DFT results

| crystal | system | method | remark | rise of the absorption edge [eV] | optical effective mass of the holes [m_e] | unscreened plasma energy [eV] |
|---|---|---|---|---|---|---|
| F-43m InSb containing 4.5×10²⁰ cm⁻³ of Ca_In defects (3.12% of In sites) | periodically arranged neutral impurities, cell dimensions from r2SCAN+rVV10 for the undoped crystal, no spin-orbit interaction | r²SCAN | the same calculation in HSE06 missed its lab check | 0.460 | 0.431 | 1.20 |